DFT results

thallium chromium vanadium chloride (TlCrVCl6) [P-31c]; r²SCAN+U+rVV10; in-plane (ab) electron effective mass 5.6 mₑ; effective electron mass in the c direction 3.5 mₑ